clean (110) facet of W, reaction Ru(tmm)(CO)3 → Ru(tmm)(CO)2* + CO* (Ru(tmm)(CO)3 = tricarbonyl(trimethylenemethane)ruthenium) at a full inhibitor layer of acetic acid (bound by AcOH → C2H3O2* + ½ H2; 7.4 per nm²), A = 1.48 nm², P = 10 Pa by transition-state theory on optB88-vdW//r²SCAN+rVV10 (remark: not checked against measurements; from a constrained structure, not a true saddle; with estimated vibrations) => log10 of the forward rate constant from the adsorbed state (s⁻¹) at 250 °C -56.9
amorphous Si3N4 with 4.3 NH2 and 4.3 NH per nm², reaction [C2H3O2]* + Mo(NtBu)2(NMe2)2 → NMe2* + [C2H3O2]Mo(NtBu)2(NMe2) (Mo(NtBu)2(NMe2)2 = bis(tert-butylimido)bis(dimethylamido)molybdenum) at a full inhibitor layer of acetic acid (bound by AcOH + NH2* → C2H3O2* + NH3; 4.3 per nm²), less one molecule per cell,, 1.16 nm² cell, gas at 10 Pa by transition-state theory on HSE06-D3(BJ)//r²SCAN+rVV10 (remark: not checked against measurements; an unconfirmed saddle; its edge-sharing tetrahedra may be unusually reactive; one patch of a glass that a learned potential made; the slab has a lower form; with estimated vibrations) => log10 of the forward rate constant from the adsorbed state (s⁻¹) at 250 °C -14.8
clean (0001) facet of Ru, reaction Ru(chd)(CO)3 → Ru(chd)(CO)3* (between the inhibitors; Ru(chd)(CO)3 = tricarbonyl(1,3-cyclohexadiene)ruthenium) at a full inhibitor layer of trimethoxy(propyl)silane (bound by Si(nPr)(OMe)3 → SiC6H15O3* + ½ H2; 1.9 per nm²), A = 1.57 nm², P = 10 Pa by transition-state theory on rev-vdW-DF2//r²SCAN+rVV10 (remark: not checked against measurements; from a constrained structure, not a true saddle; the inhibitors move aside, over an unknown barrier; the top may be a constrained point on the way into the layer; with estimated vibrations) => log10 of the forward rate constant from the adsorbed state (s⁻¹) at 250 °C -2.9
methylated amorphous SiO2 as a model for SiOCH, with 2.8 Si–CH3 nm⁻² and 1.4 OH nm⁻², reaction [C4H12NSi]* + Ru(PhEt)(Et-chd) → [C4H12NSi]Ru(PhEt)* + Et-chd (Ru(PhEt)(Et-chd) = (1-ethyl-1,4-cyclohexadiene)(ethylbenzene)ruthenium) at a full inhibitor layer of bis(dimethylamino)dimethylsilane (bound by SiMe2(NMe2)2 + H* → SiC4H12N* + C2H7N; 0.7 per nm²), A = 1.45 nm², P = 10 Pa by transition-state theory on ωB97M-V//r²SCAN+rVV10 (remark: not checked against measurements; from a constrained structure, not a true saddle; one patch of a glass that a learned potential made; the slab may have a lower form; with estimated vibrations) => log10 of the forward rate constant from the adsorbed state (s⁻¹) at 250 °C -13.9
a-WO3 surface (4.1 OH nm⁻²) representing the native oxide of tungsten, reaction O-[C3H9Si]* + Hf(NMe2)4 → O-Hf(NMe2)3* + [C3H9Si]NMe2 (Hf(NMe2)4 = tetrakis(dimethylamido)hafnium) at a full inhibitor layer of (dimethylamino)trimethylsilane (bound by SiMe3(NMe2) + H* → SiC3H9* + C2H7N; 2.7 per nm²), less one molecule per cell,, A = 1.46 nm², P = 10 Pa by transition-state theory on rev-vdW-DF2//r²SCAN+rVV10 (remark: not checked against measurements; from a constrained structure, not a true saddle; one patch of a glass that a learned potential made; the constraint may raise the top; with estimated vibrations) => log10 of the forward rate constant from the adsorbed state (s⁻¹) at 250 °C -16.0
Cu native-oxide surrogate, Cu2O(100) with 5.6 bridging OH per square nanometer, reaction Ru(tmm)(CO)3 → Ru(tmm)(CO)2* + CO (Ru(tmm)(CO)3 = tricarbonyl(trimethylenemethane)ruthenium) at a full inhibitor layer of aniline (bound by aniline + OH* → C6H6N* + H2O; 4.2 per nm²), A = 1.43 nm², P = 10 Pa by transition-state theory on optB88-vdW//r²SCAN+rVV10 (remark: not checked against measurements; from a constrained structure, not a true saddle; with estimated vibrations) => log10 of the forward rate constant from the adsorbed state (s⁻¹) at 250 °C -28.1
H-terminated Si(100)-(2×1), one H per surface dimer atom, reaction hexyne → C6H10* (in which the surface's Si-Si bond parts; hexyne = 3-hexyne), A = 1.18 nm², P = 10 Pa by transition-state theory on rev-vdW-DF2//r²SCAN+rVV10 (remark: this method missed its lab check on sticking probabilities; with estimated vibrations) => log10 of the forward rate constant from the adsorbed state (s⁻¹) at 250 °C -4.9
amorphous Al2O3 film surface with an areal OH density of 7.2/nm², reaction [C5H7O2]* + Mo(NMe2)4 → NMe2* + [C5H7O2]Mo(NMe2)3* (Mo(NMe2)4 = tetrakis(dimethylamido)molybdenum) at a full inhibitor layer of acetylacetone (enol) (bound by Hacac + OH* → C5H7O2* + H2O; 3.6 per nm²), less one molecule per cell,, A = 1.11 nm², P = 10 Pa by transition-state theory on optB88-vdW//r²SCAN+rVV10 (remark: not checked against measurements; a higher saddle may lie on the way; an unconfirmed saddle; one patch of a glass that a learned potential made; the slab has a lower form; with estimated vibrations) => log10 of the forward rate constant from the adsorbed state (s⁻¹) at 250 °C -15.9